adsorbate-free (111) surface of CoSi2 with Si/Co/Si as its top three atomic layers, S atom (in F3S; bonded to 3 F, and to Co of the surface) of reacted SF6 (split into F3S (on Co) and 3 × F (on Si)), coverage 0.91 per nm² / PBEsol ΔSCF on r²SCAN+rVV10 geometries (remark: not checked against measurements; other products may be lower) / work-function-corrected S 2p3/2 binding energy shift vs. S with 6 bonded F neighbours in SF6 vapour (Φ of the adsorbate-free surface added) -7.06 eV
AlHBr2 adsorbed on Al-terminated γ-TiAl(110) / rev-vdW-DF2 / ΔE_ZPE,ads 0.03 eV / total net Bader charge summed over the adsorbate atoms -1.30 e / work function change upon adsorption at one adsorbate per 1.37 nm² 0.37 eV / highest harmonic vibrational frequency of the adsorbate 1276 cm^-1
wurtzite gallium(III) nitride, mercury-on-gallium substitution, net spin 1 μB at charge 0 and 0 μB at charge -1 / r²SCAN + one-dimensional multiphonon theory with HSE06 coupling (remark: from an extrapolated curve; near or past the s-wave limit, so it only shows fast capture; such values missed their lab check badly, and real capture can be far faster) / hole capture cross-section σ_p at room temperature via direct multiphonon emission, defect charge q = -1 before capture 1.9e-13 cm²
*N2H4 + *Br → *NH2NH + *HBr on Mo(110) / harmonic transition-state theory on RPBE//rev-vdW-DF2 (remark: only an estimate, as no saddle converged) / log10 of the forward rate constant in s⁻¹ at 200 °C, per site at unit coverages -4.4 / log10 of the forward rate constant in s⁻¹ at 300 °C, per site at unit coverages -1.3 / log10 of the forward rate constant in s⁻¹ at 400 °C, per site at unit coverages 0.9 / log10 k_b (s⁻¹ per site, unit coverages) at 300 °C 9.1
w-aluminium nitride, tungsten-on-aluminum substitution / DFT-HSE06 / zero-phonon line (ZPL) for electron capture at q = +2 3.34 eV / lattice relaxation energy for electron capture by the +2 charge state 0.84 eV / mean energy of the phonons coupled to electron capture by a center of charge +2 98 meV / lower bound on the HR factor for electron capture at charge +2 8.5 / classical electron capture barrier ΔE_b (initial charge +2) 1.87 eV / emission maximum assuming radiative electron capture by a center of charge +2 2.50 eV
gaseous hexafluorobutadiene (C4F6), C atom (bonded to 2 F and C; one of 2 alike), isolated molecule / r²SCAN ΔSCF on r²SCAN+rVV10 geometries / C 1s XPS binding energy on the vacuum scale with single-line experimental calibration 296.10 eV / C 1s binding energy shift relative to C bonded to 4 H in gas-phase CH4 5.26 eV / initial-state contribution to the carbon 1s chemical shift from carbon with 4 bonded hydrogen neighbours in CH4 vapour 6.24 eV / C 1s core-level shift minus its initial-state part, relative to C bonded to 4 H in gas-phase CH4 -0.98 eV
TMS-functionalized α-cristobalite SiO2(101) with 2.4 O-TMS and 2.4 OH per nm², B atom (in BCl2; bonded to 2 Cl, and to C of the surface) of reacted BCl3 (split into CH3BCl2 (with CH3 from the slab, with no bond to the surface) and Cl (on Si)), coverage 0.61 per nm² / r²SCAN on r²SCAN+rVV10 geometries (remark: one of several forms of this termination; other products may be lower; less sure, as electrons probably drifted into a level that the hole pulls down) / Bader charge of B with the core hole (hole charge included) 0.45 e / adsorbate's uptake of Bader electrons in response to core ionisation (overstates the charge transfer) 1.09
the aqueous cleavage of the Si-O bond of Si(OH)2(O⁻)-OSiH3 (a cluster model of SiO2 in an alkali) by HF, 3 further explicit waters, etchant at 1 mol/L, associative path / r²SCAN-D4/SMD//B3LYP-D4 (remark: this method missed its lab check; the change with temperature is unreliable) / log10 of the per-bond transition state theory rate in s⁻¹ at 80 °C in 1 M etchant 6.2